Simulation summary

1. Mg/InAs(110) (single adatom, bare surface): r2SCAN+rVV10 distance to the nearest As atom (at the easiest hop's saddle) 2.66 Å, height above the clean surface's outermost atom (at the easiest hop's saddle) 0.52 Å, Bader charge (at the easiest hop's saddle) 1.08 e, magnitude of its Hirshfeld spin moment (at the easiest hop's saddle) 0.06 μB